Calculations on Be4Te3Se (P-43m) with DFT (PBE) (remark: doubtful: it includes the strain energy of another functional's geometry) yield an E_mix (ref. BeTe and BeSe, both F4̄3m) of 26.80 meV/atom.